HSE06 predicts that AlC<sub>2</sub>PV<sub>4</sub> in #187 has a ΔE<sub>f</sub> of -0.8 eV per atom.
PBEsol gives Hg<sub>4</sub>Se<sub>2</sub>Te<sub>3</sub>Zn in #160 (-1% biaxial strain in the (11-20) plane) an E<sub>strain</sub> of 1.220 meV per atom and an average in-plane normal stress (+ tensile, − compressive) of -0.669 GPa.
r2SCAN predicts that AgScSrTe<sub>3</sub> in #63 has an electron band mass of 0.68 m_0.
PET-MAD-S 1.6 (machine-learned potential) gives Ca<sub>2</sub>CsP<sub>2</sub>Rb in #99 an incompressibility of 24 GPa.
PBEsol gives GaGeLiS<sub>3</sub>Se in #1 a Debye temperature (elastic) of 251.9 K.
HISS+SOC predicts that chalcopyrite CuBSe2 in I-42d (-4.5% biaxial strain in the (100) plane) has a theoretical energy band gap of 2.3 eV.
r2SCAN predicts that As<sub>2</sub>Bi<sub>2</sub>HgIn in #6 has a Debye temperature (elastic) of 134.9 K.
HSE06 gives Ag<sub>4</sub>S<sub>7</sub>Te in #1 (+3.6% biaxial strain in the (001) plane) a theoretical minimum direct band gap of 2.355 eV.